* Ti3MoSi2 [P-3m1], on the lattice of Ti3MoAl2: DFT (r2SCAN) electron-phonon resistivity at 300 K 82 μΩ cm
* Ag1 Al6 La1 [P4/mmm, #123], same cell size and shape as SrAgAl6: DFT (r2SCAN) electron-phonon resistivity at 300 K 33 μΩ cm